At the r2SCAN level, an In atom (with a share of the trapped electrons; neighbours O at 2.13, 2.15, 2.17 and 2.22 Å; nearest metal Ga at 2.74 Å; 5.53 Å from the defect) at interstitial H (charge -1; as a hydroxyl; nearest metals Ga at 2.5 Å, Ga at 2.7 Å, In at 2.7 Å, Zn at 2.7 Å and Ga at 2.8 Å) in non-crystalline InGaZnO4 (remark: such values missed their lab check, which had only other elements; a learned potential made the glass; it may ionize in a larger cell; metals trap two of the electrons, and in HSE06 such forms are almost never as stable as charge +1; includes a lasting rearrangement of the glass) shows a quadrupole coupling C_Q of ¹¹⁵In of 295 MHz and a field-gradient asymmetry η of 0.20.